Computed values

| formula | space group | case | theory | remark | result |
|---|---|---|---|---|---|
| B-Ta2O5 | C2/c | interstitial Ti | HSE06 | - | distance from the Ti atom to its nearest neighbour, O (charge +4) 1.85 Å; distance from the Ti atom to its nearest neighbour, O (charge +3) 1.90 Å; distance from the Ti atom to its nearest neighbour, O (charge +2) 1.99 Å; distance from the Ti atom to its nearest neighbour, O (charge +1) 2.00 Å; distance from the Ti atom to its nearest neighbour, O (charge 0) 2.01 Å |
| fluorinated wurtzite ZnO(10-10), with 11.9 F per nm² | - | reaction Zn* + 2 F* + Ga(NMe2)3(g) → Zn vacancy + ZnF(NMe2)(g) + GaF(NMe2)2(g) at a top Zn atom (originally bonded to 4 F and 1 O), 1.34 nm² cell | ωB97M-V//r2SCAN+rVV10 | r2SCAN+rVV10 missed its lab check on which materials etch; the surface is metastable, as it has a lower form | overall reaction energy per atom removed 2.57 eV |
| low-density non-crystalline InGaZnO$_4$ (mass density 5.24 g/cm³) | - | Zn atom (bonded to 3 O; 3.66 Å from the defect) at interstitial H (charge -1; as H on metal; nearest metals In at 1.7 Å, Ga at 3.1 Å, Ga at 3.5 Å, Zn at 3.7 Å and Ga at 3.7 Å) | HSE06 on r2SCAN geometries | such values missed their lab check; a learned potential made the glass; usually not the lowest form at this charge | quadrupole coupling C_Q of ⁶⁷Zn 48.8 MHz |
| CO on Mo(110) | - | - | RPBE//rev-vdW-DF2 | the same calculation in rev-vdW-DF2 missed its lab check on binding energies | harmonic free energy of adsorption at 10 Pa (200 °C) -0.31 eV; harmonic free energy of adsorption at 10 Pa (300 °C) -0.08 eV; harmonic free energy of adsorption at 10 Pa (400 °C) 0.15 eV |